Relaxed structures from a DFT study of an ordered monolayer of the amine C10H6F17N (R-NH2 → RNH2*, R = 1H,1H,2H,2H-perfluorodecyl) on bare tetragonal SrTiO3(001), SrO-ended

They can include metastable forms, forms that only their symmetry keeps from distorting, and reference structures, such as a clean host or a free molecule. Many lattices were held, and may come from another functional. Learned potentials proposed many of the starting structures, and made any amorphous part.

A slab (10 C, 17 F, 6 H, 1 N, 28 O, 12 Sr and 8 Ti atoms), relaxed in rev-vdW-DF2 with the first 20 atoms held:
82
Lattice="-5.5023 5.5023 0 -5.5023 -5.5023 0 0 0 42" pbc="T T F"
O -8.251 -2.75 1
O -5.509 0.001 1
O -0.007 0.001 1
O -8.251 2.752 1
Sr -5.506 -2.748 1.193
Sr -8.254 0.002 1.193
Sr -2.751 0.003 1.193
Sr -5.506 2.754 1.193
O -4.192 -4.062 2.95
Ti -2.753 -2.749 2.918
Ti -5.504 0.002 2.918
Ti -0.002 0.002 2.918
O -4.192 1.441 2.95
Ti -2.753 2.753 2.918
O -6.817 -1.438 2.958
O -9.568 -1.311 2.951
O -4.065 -1.311 2.951
O -6.943 1.313 2.957
O -1.441 1.313 2.957
O -6.817 4.064 2.958
O -5.502 -5.5 4.941
Sr -5.507 -2.754 4.939
O -2.755 -2.746 4.942
Sr -8.261 0 4.941
O -5.495 0.007 4.933
Sr -2.75 0.003 4.945
O -2.758 2.743 4.938
Sr -5.5 2.755 4.941
O -6.791 -4.041 6.923
O -4.215 -1.464 6.913
O -6.969 -1.288 6.887
O -1.456 -1.295 6.929
Ti -5.512 -0.002 6.94
O -9.542 1.291 6.918
O -4.051 1.301 6.926
O -6.796 1.465 6.909
Ti -8.254 2.748 6.944
O -4.213 4.041 6.916
Ti -8.254 -2.749 6.951
Ti -5.502 5.5 6.964
Sr -5.504 -2.744 8.691
Sr -8.245 -0.004 8.724
Sr -2.789 -0.006 8.709
Sr -5.487 2.734 8.697
O -8.23 -2.72 8.899
O -10.975 0.005 8.907
O -5.534 -0.016 8.87
O -8.259 2.741 8.912
H -2.452 -2.343 10.942
H -0.627 -0.609 11.078
H -2.087 1.261 11.254
N -2.466 0.314 11.374
F -5.634 2.153 11.442
C -1.43 -0.624 11.839
F -8.122 0.717 11.764
C -2.064 -2.019 11.94
F -6.073 -0.758 11.898
H -3.233 0.391 12.047
C -6.597 2.438 12.42
H -2.908 -1.996 12.653
H -0.989 -0.341 12.808
C -7.286 1.09 12.793
F -5.908 -3.08 13.08
C -6.331 -0.137 13.083
F -5.887 2.846 13.535
F -5.138 0.3 13.603
F -8.204 -1.481 13.685
F -8.07 1.333 13.888
C -6.94 -1.16 14.104
C -6.136 -2.497 14.295
F -2.383 1.392 14.449
F -5.164 -5.156 14.73
F -4.93 -2.197 14.863
C -6.886 -3.551 15.198
F -7.001 -0.548 15.321
F -1.945 -1.065 15.389
C -5.961 -4.696 15.739
F -7.449 -2.93 16.272
C -1.224 -0.423 16.334
F -5.172 -4.19 16.729
F -5.82 4.217 16.842
F -2.056 -0.027 17.324

A slab (10 C, 17 F, 6 H, 1 N, 28 O, 12 Sr and 8 Ti atoms), relaxed in rev-vdW-DF2 with the first 20 atoms held:
82
Lattice="5.5023 0 0 0 11.0046 0 0 0 42" pbc="T T F"
O 5.495 0.001 1
O 2.754 2.752 1
O 5.495 5.503 1
O 2.754 8.255 1
Sr 2.751 0.003 1.193
Sr 5.499 2.754 1.193
Sr 2.751 5.505 1.193
Sr 5.499 8.256 1.193
Ti 5.501 0.002 2.918
O 1.31 1.441 2.95
Ti 2.749 2.753 2.918
Ti 5.501 5.505 2.918
O 1.31 6.943 2.95
Ti 2.749 8.256 2.918
O 4.061 1.313 2.957
O 4.188 4.064 2.958
O 1.437 4.192 2.951
O 4.061 6.816 2.957
O 4.188 9.567 2.958
O 1.437 9.694 2.951
O 0.005 -0.001 4.942
Sr 2.749 0.001 4.939
Sr 0.004 2.756 4.944
O 2.744 2.753 4.939
O 0.002 5.504 4.94
Sr 2.751 5.501 4.939
Sr 0 8.25 4.941
O 2.741 8.255 4.937
O 1.464 1.284 6.923
O 4.215 1.465 6.908
O 1.29 4.043 6.922
O 4.035 4.228 6.911
O 1.478 6.777 6.914
O 4.231 6.982 6.911
O 1.273 9.532 6.924
O 4.024 9.727 6.91
Ti 5.497 11 6.944
Ti 2.764 2.752 6.954
Ti 0.003 5.502 6.955
Ti 2.752 8.248 6.951
Sr 0.041 2.738 8.71
Sr 2.752 5.51 8.704
Sr 5.501 8.252 8.725
Sr 2.738 10.988 8.688
O 2.764 2.76 8.892
O 5.491 5.529 8.909
O 2.747 8.239 8.887
O 5.479 10.993 8.906
H 5.049 0.432 10.967
H 3.434 2.363 11.039
H 5.102 4.071 11.298
N 5.357 3.082 11.406
F 2.56 10.829 11.398
F 4.558 8.903 11.606
C 4.206 2.265 11.83
C 4.666 0.805 11.949
H 0.615 3.04 12.091
F 2.989 6.23 12.388
F 1.845 8.456 12.406
C 3.543 10.912 12.393
H 5.481 0.721 12.689
C 3.998 9.458 12.733
H 3.772 2.594 12.788
C 2.9 8.479 13.263
F 2.883 0.398 13.508
C 3.409 6.982 13.453
F 4.77 6.95 13.479
F 4.961 9.558 13.705
F 2.218 4.146 14.041
F 4.385 4.48 14.413
F 2.471 8.958 14.471
C 2.882 6.316 14.772
C 3.125 4.768 14.858
F 1.537 6.527 14.864
F 3.914 2.059 15.722
F 1.715 2.185 15.833
F 3.513 6.907 15.829
C 2.975 4.185 16.305
C 2.872 2.626 16.373
F 1.849 4.698 16.882
F 4.064 4.551 17.04
F 2.912 2.247 17.669
